Computed values

With r²SCAN, we obtain for Ba2WMoO8 (I-4) a highest polar longitudinal frequency of 907 cm-1.
Calculations on Zn2Sn2SbP3 (C2) with r2SCAN and r2SCAN+rVV10 yield a highest polar longitudinal frequency of 347 cm-1.
With r²SCAN, we obtain for Ho2Ge2O7 pyrogermanate a highest polar longitudinal frequency of 901 cm-1.
With r2SCAN+U and HSE06, we obtain for LuCrO4 (I4122) a highest polar longitudinal frequency of 948 cm-1.
With r²SCAN, we obtain for Ba2MgB6O12 (R-3) a highest polar longitudinal frequency of 1539 cm-1.
With r²SCAN, we obtain for BaSi(PO4)2 (C2/m) a highest polar longitudinal frequency of 1264 cm-1.
Calculations on Pb2(BO3)F (P63/m) with r²SCAN yield a highest polar longitudinal frequency of 1343 cm-1.
With r2SCAN and PBEsol+U, we obtain for SrIr2O6 (P-31m) a highest polar longitudinal frequency of 601 cm-1.
Calculations on SrSn(PO4)2 (C2/c) with r²SCAN yield a highest polar longitudinal frequency of 1213 cm-1.
Calculations on Zn(HSO4)2 (P21/c) with r²SCAN yield a highest polar longitudinal frequency of 3272 cm-1.
With r2SCAN and r2SCAN+rVV10, we obtain for InAsS4 (I-4) a highest polar longitudinal frequency of 427 cm-1.
With r²SCAN, we obtain for TaNbO5 (Cc) a highest polar longitudinal frequency of 1001 cm-1.
With r²SCAN, we obtain for CaCuScSe3 (P21/m) a highest polar longitudinal frequency of 289 cm-1.
With PBEsol+U, we obtain for LaMoO4 (C2/c) a highest polar longitudinal frequency of 795 cm-1.
Calculations on Cu2BeSiTe4 (I-42m) with r2SCAN and r2SCAN+rVV10 yield a highest polar longitudinal frequency of 475 cm-1.
With r2SCAN and r2SCAN+rVV10, we obtain for BaLaCuTeS2 (Cmcm) a highest polar longitudinal frequency of 279 cm-1.